First-principles data

compound, space group, method, distance to the next valence band [eV]
Bi₂MoO₆, "Pca2₁, orthorhombic", r2SCAN, 0.00
O₃Rb₂Zn₂, "C2/m, monoclinic", r2SCAN, 0.09